Within r2SCAN+rVV10, a Cd-for-Pb substitution (next to 13 Li and 1 Pb) in orthorhombic Pb2Li7 (#65) (1-in-8 replacement) (remark: doubtful) is found to have a substitutional energy of 0.8 eV.